Calculations on tetragonal Sc₂Ti₂WAl₃ (space group I4̄m2, #119) with HSE06 yield a DOS near E_F (about ±0.2 eV) of 0.409 states/eV per atom.
Calculations on cubic PuRh₃ (space group Pm3̄m, #221) with SG4 yield a DOS near E_F (about ±0.2 eV) of 4.133 states/eV per atom and an average Fermi velocity of 1.058 10⁵ m/s.
With SOGGA, we obtain for orthorhombic LaScPtFeZn₄ (space group Amm2, #38) a DOS near E_F (about ±0.2 eV) of 0.787 states/eV per atom, a DOS spin polarization near E_F of -29.36 % and a largest local spin magnetic moment μ_spin of 2.103 μ_B.
With r²SCAN, we obtain for orthorhombic Ti₂VSi₃ (space group Amm2, #38) (+0.5% equibiaxial strain in (010)) a DOS near E_F (about ±0.2 eV) of 0.543 states/eV per atom, an E_strain of 0.380 meV atom⁻¹ and an average in-plane normal stress (+ tensile, − compressive) of 1.158 GPa.
With WC, we obtain for MgHf3C (space group Pm-3m) a DOS near E_F (about ±0.2 eV) of 0.436 states/eV per atom.
Calculations on tetragonal LuTeSe₂O (space group P4/nmm, #129) with SCAN yield a DOS near E_F (about ±0.2 eV) of 0.141 states/eV per atom.
Calculations on cubic WCoSi (space group F4̄3m, #216) with r²SCAN yield a DOS near E_F (about ±0.2 eV) of 1.375 states/eV per atom and an average Fermi velocity of 2.329 10⁵ m/s.
With WC, we obtain for orthorhombic RuPdNi₂B₂ (space group Fmm2, #42) (remark: doubtful: the average over energy may be far from the value at the Fermi level itself, and can even change the other way) a DOS near E_F (about ±0.2 eV) of 0.522 states/eV per atom.
With HSE06, we obtain for hexagonal ZrAgZn (space group P6̄2m, #189) (+2.4% shear deformation between [0001] and [11̄00]) a DOS near E_F (about ±0.2 eV) of 0.606 states/eV per atom, an E_strain of 1.767 meV atom⁻¹ and a τ_shear of 1.257 GPa.
Calculations on CoNi2Se4 (space group C2/m) with rSCAN yield a DOS near E_F (about ±0.2 eV) of 0.581 states/eV per atom.
With PBEsol, we obtain for RuCo3Ni3 (space group R3m) (+0.75% biaxial strain in the (0001) plane) a DOS near E_F (about ±0.2 eV) of 1.366 states/eV per atom, a DOS spin polarization near E_F of -53.07 %, a largest local spin magnetic moment μ_spin of 1.724 μ_B, an E_strain of 2.088 meV atom⁻¹ and an average in-plane normal stress (+ tensile, − compressive) of 3.869 GPa.
Calculations on monoclinic Ga₂As₂Se₃Te₃ (space group P2/m, #10) (uniaxial strain ε = -0.5% along [010]) with r2SCAN+SOC yield a DOS near E_F (about ±0.2 eV) of 0.367 states/eV per atom.
With rMS-RPBEl, we obtain for trigonal Lu₂C (space group P3̄m1, #164) a DOS near E_F (about ±0.2 eV) of 0.728 states/eV per atom and an average Fermi velocity of 2.426 10⁵ m/s.
Calculations on In2ZnSiO4 (space group C2/m) (+4.5% biaxial strain in the (001) plane, other dimensions held) with PBEsol yield a DOS near E_F (about ±0.2 eV) of 0.059 states/eV per atom, an E_strain of 49.08 meV atom⁻¹ and an average in-plane normal stress (+ tensile, − compressive) of 12.88 GPa.
Calculations on monoclinic Y₄AsN₂Se (space group P2/m, #10) with r2SCAN+SOC yield a DOS near E_F (about ±0.2 eV) of 0.241 states/eV per atom.
With vdW-DF-C09, we obtain for rhombohedral Zr₅Al₂C₃ (space group R3̄m, #166) (constrained to the Ti₅Al₂C₃ lattice) a DOS near E_F (about ±0.2 eV) of 0.563 states/eV per atom.
With PBEsol, we obtain for monoclinic CuAl₆ (space group C2/m, #12) a DOS near E_F (about ±0.2 eV) of 0.357 states/eV per atom.
Calculations on orthorhombic In₂LaPt (space group Cmcm, #63) (constrained to the Mg₂LaPt lattice) with r²SCAN yield a DOS near E_F (about ±0.2 eV) of 0.637 states/eV per atom.
With r²SCAN, we obtain for orthorhombic Nb₃Zr₂W₃ (space group Immm, #71) a DOS near E_F (about ±0.2 eV) of 1.001 states/eV per atom.
Calculations on ZrTa3Sn2 (space group Fmm2) with LDA yield a DOS near E_F (about ±0.2 eV) of 0.720 states/eV per atom.
Calculations on orthorhombic Ga₄NP₂As (space group Pmm2, #25) with r²SCAN yield a DOS near E_F (about ±0.2 eV) of 0.014 states/eV per atom.
With r²SCAN, we obtain for tetragonal Pt₅PbGe (space group P4/mmm, #123) a DOS near E_F (about ±0.2 eV) of 0.138 states/eV per atom, an isotropic shear modulus μ (Hill approximation) of 59.72 GPa, a Hill-averaged Young's modulus of 162.5 GPa, an elastic stiffness coefficient c11 of 263.7 GPa, an elastic stiffness coefficient c12 of 185.5 GPa and an elastic stiffness coefficient c13 of 147.9 GPa.
Calculations on Sr2SnTe5 (space group Cm) with PBEsol yield a DOS near E_F (about ±0.2 eV) of 0.158 states/eV per atom.
With PBEsol, we obtain for orthorhombic RuCuCo (space group Pmm2, #25) a DOS near E_F (about ±0.2 eV) of 1.176 states/eV per atom, a DOS spin polarization near E_F of -38.22 % and a largest local spin magnetic moment μ_spin of 1.536 μ_B.